Simulation summary

Calculations on Lu on Hf's site next to Lu on Hf's site in monoclinic HfO2 in P21/c (net spin 0 μB at charge 0 and 1 μB at charge -1, in a metastable form at charge -1) with DD-r²SCAN (remark: one charge is never the lowest (negative U); the carrier changes its orbital on the way; one vibration describes it poorly; from an extrapolated curve; such barriers missed their lab check, and real ones can be far lower) yield a classical capture barrier from the configuration-coordinate curves (electron capture at charge 0) of 0.00 eV and a Marcus capture barrier (electron capture at charge 0) of 0.09 eV.
With DFT (r2SCAN), we obtain for Re at the Al position in α-alumina in R-3c (net magnetization 1 μB (q = -3), 0 μB (q = -4)) (remark: one charge is never the lowest (negative U); an unsure charge correction; such barriers missed their lab check, and real ones can be far lower) a classical capture barrier from the configuration-coordinate curves (electron capture at charge -3) of 0.02 eV and a Marcus capture barrier (electron capture at charge -3) of 0.01 eV.
With HISS, we obtain for a substitutional Pt atom paired with Li in an interstitial position in silicon (net magnetization 1 μB (q = 0), 2 μB (q = -1)) (remark: the spin is unsure; from an extrapolated curve; such barriers missed their lab check, and real ones can be far lower) a classical capture barrier from the configuration-coordinate curves (hole capture at charge -1) of 1.48 eV.
With hybrid DFT (HSE06), we obtain for Ag on Si's site in 3C-SiC in F-43m (net spin 3 μB at charge 0 and 2 μB at charge -1) (remark: the spin is unsure; from an extrapolated curve; such barriers missed their lab check, and real ones can be far lower) a classical capture barrier from the configuration-coordinate curves (electron capture at charge 0) of 0.13 eV.
With HISS, we obtain for Hf at the Ga position paired with a Ga vacancy in beta-gallium oxide (at Ga sites with 4 O neighbors (average 1.84 Å) and 4 O neighbors (average 1.84 Å), spin moment 1 μB in the -1 charge state and 0 μB in the -2 charge state, with the -1 charge state in a metastable structure) (remark: it has rearranged away from the named sites; one charge is never the lowest (negative U); such barriers missed their lab check, and real ones can be far lower) a classical capture barrier from the configuration-coordinate curves (electron capture at charge -1) of 0.51 eV and a Marcus capture barrier (electron capture at charge -1) of 0.54 eV.
Calculations on F in an interstitial position in α-quartz silica in P3221 (total magnetic moment 0 μB for q = +1 and 1 μB for q = 0, metastable configuration at q = +1) with DD-r²SCAN (remark: the same atoms are lower as another defect; one vibration describes it poorly; from an extrapolated curve; such barriers missed their lab check, and real ones can be far lower) yield a classical capture barrier from the configuration-coordinate curves (electron capture at charge +1) of 0.33 eV, a Marcus capture barrier (electron capture at charge +1) of 0.53 eV, a classical capture barrier from the configuration-coordinate curves (hole capture at charge 0) of 0.51 eV and a Marcus capture barrier (hole capture at charge 0) of 0.54 eV.